At the HISS level, N on Si's site near the interface of SiO2 on Si(001) (at a depth of 2.8 Å in the Si from interface 1) (remark: one site in one model; includes a wider rearrangement of the stack; the same calculation in HSE06 missed its lab check) shows a (+1/0) charge transition level above the Si VBM of 0.18 eV and a (0/-1) charge transition level above the Si VBM of 0.89 eV.